DFT results

* Mo4N3 (molybdenum nitride) (I4/mmm): HISS lowest optical phonon at the zone centre (negative if imaginary) -355.4 cm⁻¹
* BAl3PSb3 (R3m): DFT (PBEsol) lowest optical phonon at the zone centre (negative if imaginary) 38.35 cm⁻¹
* CdCu2SiSe4 (I-42m): DFT (PBEsol) lowest optical phonon at the zone centre (negative if imaginary) 43.56 cm⁻¹
* HgZn3TeSe3 (Pm): DFT (r2SCAN) lowest optical phonon at the zone centre (negative if imaginary) 27.91 cm⁻¹
* Mo-Cr compound Mo3Cr (Immm), -1% biaxial strain in the (001) plane: DFT (PBEsol) lowest optical phonon at the zone centre (negative if imaginary) 147.9 cm⁻¹
* Au3Sn6BiSb2 (C2/m), +0.75% uniaxial strain along [001]: DFT (PBEsol) lowest optical phonon at the zone centre (negative if imaginary) 32.82 cm⁻¹
* RbInBr6 (rubidium indium bromide) (P1): DFT (PBEsol) lowest optical phonon at the zone centre (negative if imaginary) 19.65 cm⁻¹, mean electronic relative permittivity 3.290, long-wavelength refractive index (mean over directions) 1.814
* KSc2BiO6 (potassium scandium bismuth oxide) (R3), at 8 GPa: r2SCAN+D3(BJ) lowest optical phonon at the zone centre (negative if imaginary) 141.7 cm⁻¹, mean electronic relative permittivity 4.590, long-wavelength refractive index (mean over directions) 2.142
* NaInSnF6 (sodium indium tin fluoride) (P312), -0.5% biaxial strain in the (0001) plane: SevenNet-0 (machine-learned potential) lowest optical phonon at the zone centre (negative if imaginary) 42.91 cm⁻¹
* CsKBr2 (R-3m), at 2 GPa: BLYP+D3 lowest optical phonon at the zone centre (negative if imaginary) 64.53 cm⁻¹
* Sc2AsTe (R-3m): hybrid DFT (HSE06) lowest optical phonon at the zone centre (negative if imaginary) 123.6 cm⁻¹
* MgZn2SeTeS (Cm): hybrid DFT (HSE06) lowest optical phonon at the zone centre (negative if imaginary) 44.55 cm⁻¹